With HSE06, we obtain for Cs2AgBr7 [I4/mmm] (remark: doubtful) a reciprocal of the direction-averaged inverse hole effective mass of 0.673 m_0.

Calculations on BiCN2F [Cmcm] with r2SCAN yield a reciprocal of the direction-averaged inverse hole effective mass of 0.585 m_0, a Hill-averaged shear modulus G_H of 41.43 GPa, a Hill-averaged Young's modulus of 104.8 GPa, a Poisson's ratio (Voigt–Reuss–Hill average) of 0.265 and a longitudinal acoustic velocity (polycrystalline average) of 4.319 km/s.

Calculations on In3Al4P4As3 [R3m] (at 3 GPa) with r2SCAN yield a reciprocal of the direction-averaged inverse hole effective mass of 0.280 m_0.

Calculations on Cs5AgAs2 [R-3m] with WC yield a reciprocal of the direction-averaged inverse hole effective mass of 0.699 m_0, a Hill-averaged shear modulus G_H of 6.63 GPa, a Hill-averaged Young's modulus of 17.70 GPa, a C11 of 32.19 GPa and a C12 of 16.18 GPa.

Calculations on C4SeS5 [Pc] (at 2 GPa) with rVV10 yield a reciprocal of the direction-averaged inverse hole effective mass of 0.888 m_0.

Calculations on CsSbF4 [C2] with HSE06 (remark: doubtful) yield a reciprocal of the direction-averaged inverse hole effective mass of 3.829 m_0.

Calculations on elpasolite Cs2ScAgBr6 with PBEsol yield a reciprocal of the direction-averaged inverse hole effective mass of 0.636 m_0.

Calculations on KTlO [C2/m] (-3.6% uniaxial strain along [010]) with mBJ yield a reciprocal of the direction-averaged inverse hole effective mass of 1.469 m_0.

Calculations on C4H4O2 [P-1] with rVV10 (remark: doubtful) yield a reciprocal of the direction-averaged inverse hole effective mass of 2.713 m_0.

With GLLB-SC, we obtain for β-PbO [Pbcm] (remark: doubtful) a reciprocal of the direction-averaged inverse hole effective mass of 4.724 m_0.

Calculations on CaBi2HfO6 [R3] with r2SCAN (remark: doubtful) yield a reciprocal of the direction-averaged inverse hole effective mass of 2.784 m_0.

With HSE06, we obtain for MgLa2GeO6 [R-3] (-3% biaxial strain in the (0001) plane) (remark: doubtful) a reciprocal of the direction-averaged inverse hole effective mass of 1.600 m_0.

With HSE06+D3(BJ), we obtain for C18H8N4O2 [C2/m] (-1% uniaxial strain along [100]) (remark: doubtful) a reciprocal of the direction-averaged inverse hole effective mass of 2.087 m_0.

With r2SCAN, we obtain for Ca2MnS3 [C2/m] (at 6 GPa) (remark: doubtful) a reciprocal of the direction-averaged inverse hole effective mass of 0.969 m_0.

Calculations on Al6SbAs5 [R3] with PBEsol yield a reciprocal of the direction-averaged inverse hole effective mass of 0.272 m_0, a Hill-averaged shear modulus G_H of 35.86 GPa, a Hill-averaged Young's modulus of 91.51 GPa, a C11 of 121.0 GPa and a C12 of 47.44 GPa.

With SCAN, we obtain for TiBr2I2 [Cmmm] a reciprocal of the direction-averaged inverse hole effective mass of 1.560 m_0.

Calculations on LuAlH6 [R-3m] (at 8 GPa) with PBEsol yield a reciprocal of the direction-averaged inverse hole effective mass of 0.348 m_0.

With rev-vdW-DF2, we obtain for NbF5 [P4/n] (at 1.5 GPa) (remark: doubtful) a reciprocal of the direction-averaged inverse hole effective mass of 7.388 m_0.

With r²SCAN+D3(BJ), we obtain for CH8N4O4Te [P-1] (+2% biaxial strain in the (100) plane, other dimensions held) a reciprocal of the direction-averaged inverse hole effective mass of 2.892 m_0, an energy difference ΔE with respect to the unstrained lattice of 1.098 meV atom⁻¹ and an average in-plane stress (tensile positive) of 0.955 GPa.

With r²SCAN+rVV10+SOC, we obtain for C4H6N2S2Sn [Pmmn] (at 2 GPa) (remark: doubtful) a reciprocal of the direction-averaged inverse hole effective mass of 2.731 m_0.

Calculations on rhombohedral BiAlO3 [R3c] (-1.2% uniaxial strain along [11-20]) with r2SCAN (remark: doubtful) yield a reciprocal of the direction-averaged inverse hole effective mass of 1.830 m_0.

With PBEsol, we obtain for KRhSe2 [R-3m] a reciprocal of the direction-averaged inverse hole effective mass of 1.140 m_0, a Hill-averaged shear modulus G_H of 30.61 GPa, a Hill-averaged Young's modulus of 78.08 GPa, a C11 of 128.5 GPa and a C12 of 39.69 GPa.

Calculations on CdHgZn2S4 [I-42m] with HLE17 yield a reciprocal of the direction-averaged inverse hole effective mass of 0.456 m_0.

Calculations on C14H16N2Se6 [P-1] (at 4 GPa) with rVV10 yield a reciprocal of the direction-averaged inverse hole effective mass of 1.799 m_0.